Simulation summary

Compound; Symmetry; System; Method; Result; experimental value
AlPO4-31; R-3; -; r2SCAN; hydrostatic bulk modulus 18.5 GPa; AlPO4 (phase not stated): bulk modulus = 36 GPa
K3TeS2; P-62m; -; r²SCAN+rVV10; volume 34 Å³/atom; -
ordered TiRhCuIn0.5Al0.5; P-4m2, no. 115; -; r2SCAN; "unscreened plasma energy of free electrons 3.44 eV; least unscreened plasma energy over polarisations 3.35 eV; lowest plasmon 14.54 eV; sunlight absorbed by an opaque piece 47 %; daylight through a 10 nm film 26 %; width of hyperbolic range 0.00 eV"; -
BaSnS2; P21/c; -; r²SCAN+rVV10; distance to the next valence band 0.05 eV; -
Ag3 F8 Zn1; Cm, no. 8; -; r2SCAN; "nearest neighbours (Zn–F) 1.90 Å; nearest neighbours (Ag–F) 2.01 Å"; -
Al1 F5 Sr1; C2/c, no. 15; -; r2SCAN; formation energy -4.0 eV/atom; -
Au5 Pd6 V1; Immm, no. 71; -; r2SCAN; formation energy -0.2 eV/atom; -
Nb1 Rh6 Sn1; P4/mmm, no. 123; -; r2SCAN; "wavelength (dip in reflectance) 650 nm; reflectance (dip in reflectance) 61 %"; -
Zr3PdZn3; Imm2; -; r2SCAN; "resistivity times mean free path along worst axis 43.2 ×10⁻¹⁶ Ω m²; spin polarisation of current 9 %"; -
La6Zn5Si; Cmmm; -; r2SCAN; states at the Fermi level 0.83 per eV per atom; -
Mg1 O3 Zn2; Immm, no. 71; -; r²SCAN shifted to the HSE06 gap; "onset of direct absorption at 1 per μm 4.82 eV; calculated onset above band gap 1.27 eV; onset of direct absorption at 10 per μm 5.15 eV; direct absorption at 589 nm 0.00 per μm; efficiency of an ideal solar cell 0.5 μm thick by direct absorption 0.0 %"; -
K3 Pu2 Sb1 Te6; C2/m, no. 12; 121Sb nuclear gamma resonance (NGR) spectrum; r²SCAN+rVV10; "isomer shift against InSb (Sb) -7.16 mm/s; quadrupole coupling (Sb) 1.72 mm/s; field gradient Vzz (Sb) -3.92 ×10²¹ V/m²; field gradient's asymmetry (Sb) 0.20"; -
Y2FeZn; P4/mmm; -; r2SCAN; "interband ε2 (0.5 eV) 69; interband ε2 (0.75 eV) 43; interband ε2 (1 eV) 23; interband ε2 (1.25 eV) 17; interband ε2 (1.5 eV) 12; interband ε2 (2 eV) 9.7"; -
Mn1 Pd6 Sb2; C2/m, no. 12; -; r2SCAN; "electrons per atom (filled shells, Mn 3d) 5.5; band centre from the Fermi level (filled shells, Mn 3d) -3.44 eV; electrons per atom (filled shells, Pd 4d) 9.4; band centre from the Fermi level (filled shells, Pd 4d) -3.13 eV; electrons per atom (filled shells, Sb 5s) 1.6; band centre from the Fermi level (filled shells, Sb 5s) -10.42 eV"; -
Cu1 Ga2 Pt6; P4_2/mnm, no. 136; -; r2SCAN; "quadrupole coupling size (Ga) 14.9 MHz; highest NQR line (Ga) 7.65 MHz"; -
Mg1 Ni1 Si2; P2_1/m, no. 11; -; r2SCAN; "shear modulus 48.1 GPa; Young's modulus 126 GPa; Poisson ratio 0.32; density 3.92 g/cm³; hydrostatic bulk modulus 109 GPa; universal anisotropy index 2.8"; -